Computed values

O interstitial at the Σ5 (310)[001] symmetric tilt GB of CsCl-structured RuAl, 1.18 solute atoms per nm² | RPBE (remark: not checked against measurements) | most-stable-site segregation energy, bulk RuAl same-site reference, negative when bound: -1.73 eV